First-principles data

We ran r²SCAN on Ca2GeO4 [Pnma] and found that its lattice thermal conductivity along a at 300 K by the Boltzmann equation in r2SCAN is 5.14 W/(m K), its lattice thermal conductivity along b at 300 K by the Boltzmann equation in r2SCAN is 7.97 W/(m K), its lattice thermal conductivity along c at 300 K by the Boltzmann equation in r2SCAN is 8.07 W/(m K), its free path beyond which half of the heat is carried at 300 K by the Boltzmann equation in r2SCAN is 48.4 nm, its mean lattice thermal conductivity with one isotope of each element at 300 K by the Boltzmann equation in r2SCAN is 7.18 W/(m K) and its share of the heat-carrying phonons' scattering that is by four-phonon collisions at 300 K by the Boltzmann equation in r2SCAN is 3.2 %. In the lab, Ca2GeO4 (cunyite, Pnma) shows a thermal conductivity of 3 W/(m K) (298 K, Cr4+-doped laser crystal).
We ran r2SCAN+rVV10 on InGaTe$_{2}$ [Cm] and found that its lattice thermal conductivity along a at 300 K by the Boltzmann equation in r2SCAN is 1.38 W/(m K), its lattice thermal conductivity along b at 300 K by the Boltzmann equation in r2SCAN is 6.05 W/(m K), its lattice thermal conductivity along c at 300 K by the Boltzmann equation in r2SCAN is 1.79 W/(m K), its free path beyond which half of the heat is carried at 300 K by the Boltzmann equation in r2SCAN is 46.1 nm, its mean lattice thermal conductivity with one isotope of each element at 300 K by the Boltzmann equation in r2SCAN is 3.25 W/(m K) and its share of the heat-carrying phonons' scattering that is by four-phonon collisions at 300 K by the Boltzmann equation in r2SCAN is 9.5 %.
We ran r2SCAN+rVV10 on ZnAl$_{2}$GeSb$_{4}$ [P222$_{1}$] and found that its lattice thermal conductivity along a at 300 K by the Boltzmann equation in r2SCAN is 22.49 W/(m K), its lattice thermal conductivity along b at 300 K by the Boltzmann equation in r2SCAN is 20.76 W/(m K), its lattice thermal conductivity along c at 300 K by the Boltzmann equation in r2SCAN is 24.30 W/(m K), its free path beyond which half of the heat is carried at 300 K by the Boltzmann equation in r2SCAN is 613.4 nm, its mean lattice thermal conductivity with one isotope of each element at 300 K by the Boltzmann equation in r2SCAN is 23.06 W/(m K) and its share of the heat-carrying phonons' scattering that is by four-phonon collisions at 300 K by the Boltzmann equation in r2SCAN is 14.6 %.
We ran r2SCAN+rVV10 on Be$_{3}$SiAs$_{2}$Te$_{2}$ [Pmma] and found that its lattice thermal conductivity along a at 300 K by the Boltzmann equation in r2SCAN is 63.71 W/(m K), its lattice thermal conductivity along b at 300 K by the Boltzmann equation in r2SCAN is 70.27 W/(m K), its lattice thermal conductivity along c at 300 K by the Boltzmann equation in r2SCAN is 24.59 W/(m K), its free path beyond which half of the heat is carried at 300 K by the Boltzmann equation in r2SCAN is 146.5 nm, its mean lattice thermal conductivity with one isotope of each element at 300 K by the Boltzmann equation in r2SCAN is 65.91 W/(m K) and its share of the heat-carrying phonons' scattering that is by four-phonon collisions at 300 K by the Boltzmann equation in r2SCAN is 8.3 %.